First-principles data

| compound | symmetry | case | theory | Q_Bader(W), q = +3 [e] | Q_Bader(W), q = +2 [e] | Q_Bader(W), q = +1 [e] | Q_Bader(W), q = 0 [e] | Q_Bader(W), q = -1 [e] | Q_Bader(W), q = -2 [e] |
|---|---|---|---|---|---|---|---|---|---|
| cristobalite-like GeSe2 | I-42d, #122 | W interstitial | r²SCAN+rVV10 | 1.32 | 1.21 | 1.14 | 1.08 | 0.96 | 1.12 |